Calculated properties

BrCdCuO2 (Cmcm) by r²SCAN+rVV10 -> ΔEf -0.86 eV/atom
cobalt phosphosulfide (CoPS) (Pmn2_1) by DFT-r2SCAN -> net spin moment 0.00 Bohr magnetons per atom